First-principles data

PBE+D3(BJ) gives orthorhombic AlInGa4As6 (aluminum indium gallium arsenide) (#21) a formation energy referenced to the I-4m2 phases of InGa$_{2}$As$_{3}$ and AlGa$_{2}$As$_{3}$ of -0.266 meV atom⁻¹.